formula, space group, case, method, remark, result, experiment
AlNiPdHf, P-6m2, "neutral antisite Ni on the Hf sublattice (14-fold site), 32-site supercell, all Δμ = 0 relative to the elemental phases", r²SCAN+rVV10, -, E_f 2.82 eV, -
Mn5Si, P-62m, "(10-10) surface, 11.0 Å film", PBEsol, doubtful, D(E) averaged from about 0.2 eV below to about 0.2 eV above E_F 0.939 states/eV per atom; spin polarization near the Fermi level -10.86 %; largest atomic spin magnetic moment 2.869 Bohr magnetons, -
ZrAu2Ga, Fm-3m, "(110) surface, 7.0 Å film", r²SCAN+SOC, doubtful, D(E) averaged from about 0.2 eV below to about 0.2 eV above E_F 0.625 states/eV per atom, -
Fe5Ti4Zr(110) slab, P4/mmm, d_slab = 4.2 Å, r2SCAN, doubtful, WF 3.94 eV, -
Ag2BaSiS2Te2(100) slab, C2, d_slab = 10.7 Å, PBEsol, -, electron affinity (EA) 3.80 eV, -
Nb4Ta2C3N3, P-3m1, -, r²SCAN+SOC, -, D(E) averaged from about 0.4 eV below to about 0.4 eV above E_F 0.302 states/eV per atom, -
chalcopyrite CuGaTe2, I-42d, -, HSE06, -, calculated energy gap 1.31 eV, "band gap 1.2 eV (chalcopyrite, 300 K)"
Na3Cs5Te8, Cm, -, SG4, -, formation energy -0.72 eV per atom, -
In2NiRh4Mg, P4/mmm, "neutral Ni vacancy, 32-atom simulation cell", r2SCAN, -, average outward movement of the atoms coordinating the defect site 0.053 Å; maximum host-atom displacement Δr_max 0.055 Å, -
Sc2Al3Ge2, -, "(100) film, about 10 Å thick (on the ordered crystal's own axes)", LDA, -, D(E) averaged from about 0.2 eV below to about 0.2 eV above E_F 0.574 states/eV per atom, -
AlPt2Cr, P4/mmm, "neutral antisite Cr on the Al sublattice, 32-atom simulation cell", PBEsol+DMFT, -, largest long-lived d-shell local moment in the paramagnetic state 3.951 Bohr magnetons; maximum instantaneous local moment of a d shell 4.098 Bohr magnetons, -
FeB, Cmcm, "substitutional Sb impurity at the Fe site, 1 out of 12", r2SCAN, -, substitution energy 6.43 eV, -
ZnAg2AsS4, I-4, -, HSE12, doubtful: the cell's symmetry or starting geometry may have kept it from a lower structure, D(E) averaged from about 0.4 eV below to about 0.4 eV above E_F 0.281 states/eV per atom, -
MgScNi, P-62m, "(10-10) surface, 6.1 Å film", r2SCAN, -, WF 3.33 eV, -
Pt3O4(111) slab, Pm-3n, d_slab = 4.8 Å, r2SCAN, -, average nearest-neighbor distance ⟨d_NN⟩ 1.937 Å; film thickness (nucleus to nucleus) 3.459 Å; shortest interatomic distance 1.907 Å, -
InCu2Rh(100) slab, I-4m2, d_slab = 5.8 Å, HSE06, -, D(E) averaged from about 0.2 eV below to about 0.2 eV above E_F 0.257 states/eV per atom, -